## porous OSG (SiCOH) with CH3/Si = 2/3 (Si$_{27}$C$_{18}$O$_{45}$H$_{54}$ cell), one HF molecule, bottleneck of one cell, d(center–nearest atom) = 2.59 Å in the unperturbed host, guest–host d$_{min}$ = 2.27 Å for H···O
PBE0-D3(BJ) on r2SCAN+rVV10 geometries results
remark: not checked against measurements; the glass is a bond-switching model; a lower path may be missing
permeation activation energy E$_{P}$ (maximum along the most favorable pathway through the glass, measured from the free gas): -0.16 eV
migration energy E$_{m}$ (deepest site to the peak of the lowest-barrier path across the glass): 0.30 eV

## vacant O site in amorphous In–Ga–Zn oxide (In:Ga:Zn = 2:1:1), N = 171 atoms, sample 3
HSE06 results
remark: a learned potential made the glass; not checked against measurements
migration energy for long-range transport measured from the global-minimum site, charge state +2: 1.31 eV

## the gas-phase dissociative ionization e⁻ + ZnH(OSiMe3) → Zn(OSiMe3)⁺ (rearranged) + H + 2 e⁻
r2SCAN-D4//ωB97X-D3(BJ) results
remark: not checked against measurements
thermodynamic threshold (T = 0 K): 9.56 eV

## a-HfO$_{2}$ with OH coverage of 6.7 nm⁻², C atom (bonded to 3 H and O) of intact adsorbed MeOH, adsorbate coverage of 0.84 per nm²
HSE06 ΔSCF on r2SCAN+rVV10 geometries results
remark: its lab check passed, but had no case like this; one small patch, and a learned potential made the glass
C 1s XPS binding energy referred to the vacuum level of the surface before adsorption and calibrated to a single measured peak: 291.31 eV

## BiAg$_{2}$O$_{3}$ (space group Pnna), r2SCAN-optimized geometry with lattice parameters a < b < c
r2SCAN + Boltzmann transport with a constant mean free path results
remark: not checked against measurements; its Fermi surface is small, so slight doping could change this greatly
Δρ$_{⊥}$/ρ$_{0}$ (orbital, averaged over three axes, Bλ = 100 T·nm): 6.3 %
Δρ$_{⊥}$/ρ$_{0}$ (orbital, averaged over three axes, Bλ = 1000 T·nm): 160 %
three-axis-averaged longitudinal orbital magnetoresistance at Bλ = 100 T·nm: 3.9 %
three-axis-averaged longitudinal orbital magnetoresistance at Bλ = 1000 T·nm: 43 %

## a polycrystalline CsCl-type RuAl interconnect line with a 1 nm nonconducting liner, trench twice as deep as wide, 295 K, diffuse walls, grains as long as the conductor is wide
r2SCAN + a Boltzmann-Landauer line model results
remark: not checked against measurements; some of the line model's inputs missed their lab checks; the comparison may favor copper; the grain boundaries' resistance may not be converged; a grain boundary is taken without spin, though a magnetic state lies lower; another form of a grain boundary would change it
resistance ratio to a Cu line with a 2 nm liner in a 10 nm wide trench: 1.84
resistance ratio to a Cu line with a 2 nm liner in a 20 nm wide trench: 2.63
resistance ratio to a Cu line with a 2 nm liner in a 50 nm wide trench: 3.29

## vacant Si site on the Si/Ti-terminated (010) facet of TiSi (structure type FeB), bulk-truncated surface
r2SCAN results
remark: not checked against measurements; uses lower magnetic states in which it wasn't relaxed; this ideal face wouldn't be stable in equilibrium
Vineyard pre-exponential factor of the jump rate along [001]: 32 THz
magnitude of the imaginary mode frequency at the saddle point for the hop along [001]: 3.6 THz

## polar tetragonal (P4mm) PbTiO$_{3}$(001) slab between the (001) faces of two short-circuited platinum electrodes, 17 cation planes thick, ending in PbO, fcc Pt strained to fit the film, abrupt single-domain model, with La in place of all the outermost cations at its top interface, polarized away from the top interface
HSE06 band edges on the r2SCAN+rVV10 line-up results
remark: this method missed its lab check; a band edge is near the Fermi level in r2SCAN+rVV10, so carriers may spill into the film
electron injection barrier at the electrode from which the polarization points away: 2.27 eV
n-type SBH (polarization into the interface): 1.42 eV
hole barrier height for polarization directed away from the interface: 0.65 eV
p-type Schottky barrier with polarisation pointing towards the interface: 1.50 eV

## Σ53 (6-41)[11-2] symmetric tilt grain boundary in bcc Mo
RPBE results
remark: not checked against measurements
work of separation: 3.78 J/m2

## gas-phase ion-pair formation e⁻ + Ga(vinyl)3 → Ga(vinyl)2⁺ + C2H3⁻ + e⁻
CCSD(T)//ωB97X-D3(BJ) results
remark: not checked against measurements
thermodynamic threshold (T = 0 K): 9.13 eV

## clean Si(001)-(2×1), reaction In (adatom) + Si (top layer) → In (top layer) + Si (adatom) (incorporation of an adatom), slab model with a 2.36 nm² lateral cell
r2SCAN+rVV10 results
remark: includes a change in the dimers' buckling and spins
average distance from the top-layer In atom to its bonded host neighbors: 2.57 Å

## WCl$_{5}$ on the TiN(111) surface with a full monolayer of O substituting for the next N layer, undissociated, 1.08 molecules/nm²
r2SCAN+rVV10 results
remark: an idealized termination; at best metastable, as a reacted form is lower in r2SCAN+rVV10
q$_{ads}$ (Bader, net): 0.03 e
ΔΦ: 0.03 eV
modulus of the adsorbate's Hirshfeld-projected spin magnetic moment: 0.97 Bohr magnetons

## monolayer GaSe on a polar monolayer of α-In2Se3-type Ga2Se3, 1×1 on 1×1 cells, the polar layer strained to fit, as the polar layer's dipole switches from away from GaSe to toward it
optB86b-vdW results
remark: not checked against measurements
change in areal energy density: 0.95 meV Å⁻²
change in the vacuum electrostatic potential offset V$_{top}$ − V$_{bottom}$: 2.144 V
Δ[E$_{VBM}$(GaSe) − E$_{VBM}$(polar layer)]: -1.032 eV
change in the average electrostatic potential at the GaSe atoms relative to that at the polar-layer atoms: 1.024 V

## amorphous In-Zn-O with In:Zn = 1:3, hydroxyl's O at interstitial H (charge +1)
LAK with a full core hole on r2SCAN geometries results
remark: such values missed their lab check; a learned potential made the glass; some sites include a lasting rearrangement of the glass
O K-edge XAS centroid (528–548 eV, 1 eV broadening, calibrated to the measured ZnO peak, averaged over 15 sites): 539.40 eV
centre of gravity of the oxygen K-edge X-ray absorption from 528 to 548 eV, with 1 eV broadening and the energy scale set by the measured ZnO peak, smallest of 15 site values: 538.81 eV
spectral centre of mass of the O K-edge absorption (528 to 548 eV, 1 eV smearing, calibrated using the measured peak of ZnO, maximum among 15 sites): 540.07 eV
1σ of the O K-edge XANES centroid (N = 15 sites): 0.28 eV
O K-edge XANES centroid over 528–548 eV, mean of the 3 sites coordinated to 1 In and 2 Zn, with 1 eV broadening and energies calibrated to the measured ZnO peak: 539.12 eV
center of gravity of the O K-edge absorption from 528 to 548 eV (mean of the 9 sites coordinated to 3 Zn, 1 eV broadening, energy scale calibrated to the measured ZnO peak): 539.49 eV

## a shorted capacitor of polar (Pca21) HfO2 (001) between B-ended TiB2(0001) electrodes, 8 cation planes thick, AlB2-type TiB2 strained to fit the film, abrupt single-domain model, polarization counted from cubic fluorite
r2SCAN+rVV10 results
remark: not checked against measurements
out-of-plane polarization at the film center normalized to the bulk value: 116 %

## gas-phase dissociation BCl3(NCMe) → BCl2(NCMe) + Cl, NCMe: acetonitrile
ωB97M-V//ωB97X-D3(BJ) results
remark: not checked against measurements
bond strength (BDE, 0 K): 3.68 eV

## gaseous MnMe(CO)3⁻, doublet, anion of: tricarbonyl(methyl)manganese
B2GP-PLYP-D3(BJ)//ωB97X-D3(BJ) results
remark: spin-contaminated
E$_{el}$(quartet) − E$_{el}$(doublet): 0.86 eV

## aqueous cleavage of the Si-As bond of SiH2(OH)-AsH2 (a cluster model of arsenic-doped silicon) by F⁻, 3 additional explicit water molecules, 1 M etchant, associative mechanism
r2SCAN-D4/SMD//B3LYP-D4 results
remark: this method missed its lab check; the change with temperature is unreliable
log10(k$_{Eyring}$/s⁻¹) per bond at 80 °C with 1 mol/L etchant: 5.4

## [Ag(CN)$_{4}$]³⁻ trianion in the aqueous phase, tetrahedral, singlet, ligand bound by 4 C; ligand, in any protonation state: cyanide
ωB97M-V/SMD//B3LYP-D4 with no outer waters results
q$_{IAO}$(Ag): 0.63 e
mean q$_{IAO}$ per CN ligand: -0.91 e

## clean NiSi(010) surface (indexed in Pnma with b as the shortest axis), Cl atom (bonded to Ta; Cl-Ta 2.35 Å) of intact adsorbed TaCl5, adsorbate coverage of 0.89 per nm²
RPBE ΔSCF on r2SCAN+rVV10 geometries results
remark: its lab check passed, but had no case like this; the thin slab distorts; the surface is metastable, as it has a lower form; at best metastable, as a reacted form is lower; a charge-transfer final state, so the main line may lie higher
Cl 2p3/2 core-level binding energy (CLBE, Fermi-level reference, aligned to one measured peak): 198.15 eV

## Gd-doped m-ZrO$_{2}$ (P21/c), 6.25 cat% Gd, with 1.56% compensating O vacancies, no applied stress, one SQS realization with cell contents Zr$_{30}$Gd$_{2}$O$_{63}$
HSE06 results
remark: not checked against measurements; 4f levels left out
calculated VBM–CBM gap (counting any defect levels): 5.28 eV

## Si$_{3}$N$_{4}$/Si(001) interface, interstitial H (charge +1; 8.3 Å into the Si from the interface; nearest its centre are H at 0.0 Å, Si at 1.6 Å and Si at 1.6 Å) in a stack
PBEsol on HSE06 geometries results
remark: atoms' shifts narrowly missed their lab check; one small model of the interface
defect-induced ΔE$_{B}$(Si 2p) (initial state, averaged over 2 atoms 1.6 Å from the defect center): 0.88 eV
defect-induced initial-state Si 2p CLS of a single atom at 2.9 Å from the centre of the defect: 0.33 eV
defect-induced initial-state Si 2p CLS of a single atom at 3.0 Å from the centre of the defect: 0.33 eV
defect-induced initial-state Si 2p CLS of a single atom at 3.1 Å from the centre of the defect: 0.34 eV
defect-induced ΔE$_{B}$(Si 2p) (initial state, averaged over 3 atoms 3.2 Å from the defect center): 0.35 eV
defect-induced ΔE$_{B}$(Si 2p) (initial state, averaged over 3 atoms 3.7 Å from the defect center): 0.30 eV

## CoSi$_{2}$ (space group Fm-3m), vacancy-mediated migration of magnesium, Si-substitutional, in a pair with V_Si, rich limits at Δμ$_{i}$ = 0 or zero vacancy formation energy, whichever is reached first, without other compounds
RPBE on r2SCAN geometries results
remark: the same calculation in r2SCAN missed its lab check; an upper bound; diffusion in real samples may be far faster
diffusion activation energy at the equilibrium vacancy concentration under Co-rich conditions: 2.76 eV
diffusion activation energy at the equilibrium vacancy concentration under Si-rich conditions: 3.38 eV

## gaseous SiH3NH
ωB97M-V//ωB97X-D3(BJ) results
remark: not checked against measurements
adiabatic ionization potential with rearrangement of the cation: 5.77 eV

## bare ruthenium(0001) versus amorphous SiO$_{2}$, OH coverage 4.1 nm⁻², initial uptake of tricarbonyl(1,3-cyclohexadiene)ruthenium after the inhibitor acetylacetone (enol) (100 Pa; a full layer wherever it stays), under 10 Pa of precursor
transition-state theory on r2SCAN+rVV10 (no better than guessing on published processes) results
remark: this method missed its lab check on sticking probabilities; first steps on ideal surfaces, not a film's selectivity; one patch of a glass that a learned potential made; the limits are for a further step that takes 1 s or no time; the slab has a lower form; this approach missed its lab check on selectivity; uptake on Ru(0001) is rough; uptake on SiO2 may be too low
lower limit of log10 of the uptake-rate ratio Ru(0001)/SiO$_{2}$ at 150 °C: -10.5
lower limit of log10 of the uptake-rate ratio Ru(0001)/SiO$_{2}$ at 250 °C: -8.6
lower limit of log10 of the uptake-rate ratio Ru(0001)/SiO$_{2}$ at 350 °C: -7.3
upper bound of log_10(r_Ru(0001)/r_SiO$_{2}$), r = uptake rate, at 150 °C: -2.7
upper bound of log_10(r_Ru(0001)/r_SiO$_{2}$), r = uptake rate, at 250 °C: 0.1
upper bound of log_10(r_Ru(0001)/r_SiO$_{2}$), r = uptake rate, at 350 °C: -0.2

## clean Si(001)-(2×1) modelled with a four-dimer supercell, neutral Ga atom on Si's site, slab model with a 1.18 nm² lateral cell
r2SCAN+rVV10 results
mean bond length ⟨d(Ga–host)⟩ for Ga at a site in the 6th atomic layer: 2.39 Å
mean length of the Ga atom's bonds to the host (in the ninth atomic layer): 2.38 Å

## one Pb atom on a free-standing pristine MoTe$_{2}$ monolayer with the trigonal prismatic 1H structure
r2SCAN+rVV10 results
remark: this method missed its lab check
binding energy at the most stable site, relative to the free atom (positive = bound): 1.13 eV
transition-state energy relative to the isolated atom, for passage through the sheet: 2.45 eV
energy relative to bulk Pb at its deepest site: 1.97 eV
transition-state energy of through-layer migration, bulk lead as reference: 5.55 eV

## aqueous [Hf(C6H6O7)(H2O)5]²⁺, dodecahedral, singlet, ligand bound by 1 alcohol OH and 2 carboxyl O, protonated at carboxyl O and coordinated alcohol O; ligand, in any protonation state: citrate
ωB97M-V/SMD//B3LYP-D4 with 12 explicit outer waters results
Σq_IAO(outer H2O): 0.75 e

## atomic I adsorbed on Al/Ni-terminated NiAl(110) precovered with 4.3 I per nm², slab area 0.94 × 10⁻¹⁴ cm² per cell
RPBE//rev-vdW-DF2 results
remark: the same calculation in rev-vdW-DF2 missed its lab check on clean surfaces
binding energy to the surface (negative if bound): -1.53 eV
adsorption energy difference from the bare surface (positive if weaker): 0.61 eV

## CoSi (space group P213), randomly placed interstitial N atoms, 6.2 per 100 lattice sites
PBEsol results
crystal density: 6.58 g/cc
volume dilatation referred to a perfect lattice of as many sites (uncertain by no less than 0.5 percentage points): 6.1 %

## Si, selenium at a substitutional site (SeSi), charge +1, spin 1/2, about Td symmetry, nucleus: Si with 4 Si at 2.36 Å, 4.5 Å from the atom with the most spin, mean of 6 alike
PBEsol on HSE06 geometries results
Voronoi spin population of the atom: 0.001 electrons

## single gas-phase pair of neutral As and La atoms, head-on impact, CM-frame energies, lowest electronic state obtained
scalar-relativistic r2SCAN results
remark: not checked against measurements
distance of closest approach at 300 eV: 0.920 Å
distance of closest approach at 1000 eV: 0.675 Å
distance of closest approach at 3000 eV: 0.4761 Å